Calculated properties

Task: estimate the r2SCAN+rVV10//rev-vdW-DF2 result for N₂H₄* decomposition to 2 NH₂* on the acetylacetonate-covered Ir(111) surface (3.1 ligands/nm²) (1.61 nm² cell, acac: acetylacetonate) (remark: the same calculation in rev-vdW-DF2 missed its lab check on clean surfaces' barriers; the layer rearranges into a higher form than its reference, and a lower one may exist; the layer has a lower arrangement that the search missed; the search may have missed a lower arrangement of the layer).
Answer: E_TS − E_IS, with the adsorbed reactant as initial state 0.61 eV

Q: What does RPBE//rev-vdW-DF2 give for C₂H₅(ads) → CH₃CH(ads) + H(ads) on Al/Cu-terminated θ-CuAl₂(101)?
A: The E_TS − E_IS, with the adsorbed reactant as initial state is 1.42 eV.

Q: What does optB88-vdW//rev-vdW-DF2 give for the elementary step OCHCHCO* + * → OCCHCO* + H* on Rh(100) (remark: the same calculation in rev-vdW-DF2 missed its lab check)?
A: The E_TS − E_IS, with the adsorbed reactant as initial state is 0.74 eV and the transition-state energy relative to the gas-phase reactant is -2.11 eV.

Task: estimate the r2SCAN+rVV10//rev-vdW-DF2 result for the reaction CH2CHCCH* → CHCHCCH* + H* on Al-terminated NiAl(100) (remark: the same calculation in rev-vdW-DF2 missed its lab check).
Answer: E_TS − E_IS, with the adsorbed reactant as initial state 1.28 eV and transition-state energy relative to the gas-phase reactant -2.80 eV